First-principles data

formula  space group  system  theory  remark  result
KNaGdNbO5  P4/nmm  -  r²SCAN  -  ΔH_f -2.90 eV/atom
RbWO(P2O7)  P21/c  -  r2SCAN+U  -  upper limit of the phonon spectrum 1297 1/cm; highest zone-centre LO frequency 1297 1/cm; phonon band center 471 1/cm; Debye temperature Θ_D based on the mean phonon frequency ⟨ω⟩ 904 K; maximum phonon gap 162 1/cm; zero-point vibrational energy (ZPVE) 87.7 meV atom⁻¹
KYSiS4  No. 4  -  r²SCAN  -  volume per atom 24.8 Å³/atom
NiO2  No. 186  -  r2SCAN+U and r2SCAN+U+rVV10  -  electronic part of the relative permittivity (ε_el) 9.70; phonon contribution to the static permittivity 2.92; refractive index n 3.12; birefringence 1.493; below-gap reflectance 0.264; high-frequency polarizability α_∞ 5.13 Å³ per formula unit
RbAg3S2  No. 12  conduction electrons  r2SCAN + spin-orbit coupling  The undoped crystal's own electrons and holes change the coefficient by 10 μV/K or more up to 10¹⁸ per cm³ at 600 K and up to 10¹⁹ at 900 K, and the second set's often at heavier doping and lower temperature too. Those values hang on the gap, and on giving electrons and holes the same relaxation time. r2SCAN usually makes a gap too narrow. HSE06 gives these bands a gap of 1.15 eV  highest power factor normalised by the relaxation time at 300 K 1.9 ×10¹⁰ W/(m K² s); highest power factor normalised by the relaxation time at 600 K 5.2 ×10¹⁰ W/(m K² s); highest power factor normalised by the relaxation time at 900 K 9.4 ×10¹⁰ W/(m K² s)
Al5Sb3Se3  No. 25  -  r²SCAN  -  refractive index n_a (E ∥ a) 2.754; n_b 2.672; n (E ∥ c) 2.731
Cd5TeS4  No. 119  conduction electrons  HSE06 + spin-orbit coupling  -  thermopower S with 1e+18 carriers/cm³ at 300 K -254 μV/K; thermopower S with 1e+19 carriers/cm³ at 300 K -94 μV/K; thermopower S with 1e+20 carriers/cm³ at 300 K -25 μV/K
BaIn2Si3O10  P21/m  at 600 K  r²SCAN  -  median mean free path of heat-carrying phonons 17 nm; v_median of heat-carrying phonons 2.8 km s⁻¹; median phonon scattering time for heat-carrying modes 5.6 ps
Na2ZnSiO4  No. 7  free holes  r2SCAN + spin-orbit coupling  The holes are so heavy that they may hop rather than move in bands, which the calculation assumes  thermopower S with 1e+18 carriers/cm³ at 900 K 861 μV/K; thermopower S with 1e+19 carriers/cm³ at 900 K 662 μV/K; thermopower S with 1e+20 carriers/cm³ at 900 K 464 μV/K; thermopower S with 1e+21 carriers/cm³ at 900 K 266 μV/K
Gd3AlCrS7  No. 1  -  r²SCAN  -  Gd RMS displacement per axis at 0 K 0.037 Å; Al RMS displacement per axis at 0 K 0.050 Å; Cr RMS displacement per axis at 0 K 0.047 Å; S RMS displacement per axis at 0 K 0.051 Å
Cs3Sr2USe6  No. 12  at T = 300 K  r2SCAN+rVV10  -  cubic-to-harmonic force ratio in percent at classical thermal displacements 21; percentage share of four-phonon interactions in the scattering of heat-conducting phonons 11; off-diagonal contribution to lattice thermal conductivity in percent 8
Ba3Bi2O6  No. 2  conduction electrons  HSE06 + spin-orbit coupling  -  thermopower S with 1e+18 carriers/cm³ at 900 K -745 μV/K; thermopower S with 1e+19 carriers/cm³ at 900 K -547 μV/K; thermopower S with 1e+20 carriers/cm³ at 900 K -349 μV/K; thermopower S with 1e+21 carriers/cm³ at 900 K -153 μV/K
Ba2MoO5  No. 33  -  r²SCAN  -  average phonon frequency of the Ba atoms 99 1/cm; average phonon frequency of the Mo atoms 273 1/cm; average phonon frequency of the O atoms 394 1/cm
Na3Ca3AlP4  No. 186  -  r²SCAN  -  rms displacement of P along c at 298 K 0.099 Å; 298 K rms displacement ⟨u_⊥c²⟩^(1/2) of phosphorus atoms 0.099 Å
Ag2Zn2TeO6  No. 12  at T = 300 K  r²SCAN  -  a-axis phonon thermal conductivity κ_ph 4.3 W/(m·K); lattice thermal conductivity κ_l in the b direction 4.3 W/(m·K); c-axis lattice thermal conductivity 7.7 W/(m·K)
Ca2AsPO7  No. 8  -  r²SCAN  -  NLO coefficient d_powder 0.55 pm/V; maximum second-order NLO coefficient d for co-polarized fundamental and SH waves 1.34 pm/V; Miller's delta 0.101 pm/V